First-principles data

With HSE06, we obtain for NaLuSe$_2$ (space group R$\bar{3}$m) a calculated band gap of 2.76 eV.

With r²SCAN+U, we obtain for LaCrO3 (space group R-3c, No. 167) a maximum altermagnetic spin splitting of 0.14 eV and an energy gain of the most stable altermagnetic configuration over the lowest non-altermagnetic one of 19.1 meV per magnetic atom.

With r²SCAN+U, we obtain for Li$_2$MgF$_4$ (space group Imma) a net spin moment of 0.00 μB per atom.

With r²SCAN+rVV10, we obtain for Bi$_2$RhTe$_3$Cl$_3$ (space group P31m) a heat of formation of -0.66 eV atom⁻¹.